Ge1 O9 V3 in P42₁2 by r2SCAN+U -> formation energy from the elements -2.2 eV per atom
Ga1 Ge2 Li1 Se6 in Cc by HSEsol -> formation energy from the elements -0.6 eV per atom
Ca3 O7 Ti2 in Cmc2₁ by r2SCANh -> formation energy from the elements -3.4 eV per atom [measured: formation enthalpy -3950.5 kJ/mol (298 K)]
LaCuTe2 in R-3m by r2SCAN -> formation energy from the elements -1.0 eV per atom
In2TeS4 in I4/m by r2SCAN -> formation energy from the elements -0.5 eV per atom
Sc2Zr2O7 in Fd-3m by r2SCAN -> formation energy from the elements -3.5 eV per atom
Ru5 Si3 in Pbam by PBEsol -> formation energy from the elements -0.5 eV per atom
Ba4 Ir3 Nd1 O12 in C2/m by r2SCAN -> formation energy from the elements -2.2 eV per atom
Nb2 O8 Sr3 in R3̄m by r2SCAN -> formation energy from the elements -3.1 eV per atom
ScPtSn in P-62c by r2SCAN -> formation energy from the elements -1.1 eV per atom
Bi1 O4 Rb3 in R3c by r2SCAN -> formation energy from the elements -1.4 eV per atom
Cu3 Fe1 La2 O10 Sr2 in Pbam by r2SCAN+U -> formation energy from the elements -2.3 eV per atom
Ba2 O6 Sr1 Te1 in R3̄ by r2SCAN -> formation energy from the elements -2.6 eV per atom
Ag2 Hg1 S4 Si1 in I4̄2m by r2SCAN -> formation energy from the elements -0.4 eV per atom
Si7 Sr5 in P6̄2m by r2SCAN+rVV10 -> formation energy from the elements -0.5 eV per atom
Cs1 Li1 Te2 Zn1 in I4̄m2 by r2SCAN+rVV10 -> formation energy from the elements -1.0 eV per atom
MgAs2 in C2/m by r2SCAN -> formation energy from the elements -0.1 eV per atom
AgCrF6 in P-1 by r2SCAN+U -> formation energy from the elements -2.2 eV per atom
Ga4 Sc3 in Immm by r2SCAN+rVV10 -> formation energy from the elements -0.7 eV per atom
Ge1 Se2 Sr1 in P2₁/c by r2SCAN -> formation energy from the elements -1.2 eV per atom
S5 Sn6 in C2/m by r2SCAN+rVV10 -> formation energy from the elements -0.3 eV per atom
naquite (iron monosilicide), spin-restricted by r2SCAN -> formation energy from the elements -0.3 eV per atom [measured: FeSi (P213): formation enthalpy -78.659 kJ/mol (298 K)]
Li2ZnSiTe4 in I-42m by r2SCAN+rVV10 -> formation energy from the elements -0.6 eV per atom
Al6 C3 N2 in R3̄m by HSE06 -> formation energy from the elements -0.6 eV per atom
Ge1 Li2 Pd2 in R3̄m by r2SCAN -> formation energy from the elements -0.5 eV per atom
ZrVGe in I4/mmm by r2SCAN -> formation energy from the elements -0.8 eV per atom
C1 I1 N1 in R3m by HSE06+D3 -> formation energy from the elements 0.7 eV per atom [measured: formation enthalpy 166.2 kJ/mol, or 0.5742 eV/atom (298 K)]
Cd1 In1 Sb1 Te1 in Pmn2₁ by r2SCAN+rVV10 -> formation energy from the elements -0.3 eV per atom
Nb3Te4S2 in C2/m by r2SCAN+rVV10 -> formation energy from the elements -0.8 eV per atom
Pd2 Se3 Tl1 in P3̄m1 by r2SCAN -> formation energy from the elements -0.5 eV per atom
Sc7Ru2Te2 in Imm2 by r2SCAN -> formation energy from the elements -0.8 eV per atom
schafarzikite-type zinc antimonite by r2SCAN+rVV10 -> formation energy from the elements -1.5 eV per atom